An O atom (neighbours Ga at 1.83 Å (which has 4 O), Zn at 1.90 Å (4 O), In at 2.17 Å (5 O)) in InGaZnO4 with an amorphous structure (defect-free, quenched sample 4) was studied in r2SCAN ΔSCF (remark: not checked against measurements; a learned potential made the glass), where its core-level O 1s binding-energy shift (relative to its element's mean in the defect-free film) equals 0.22 eV.